Calculated properties

Formula	Case	Theory	d(C_ads–Cu_surf), shortest [Å]	net Bader charge of the adsorbed molecule [e]
bare Cu(111)	pyrrole adsorbed, 0.88 nm² cell	r²SCAN+rVV10	2.63	0.11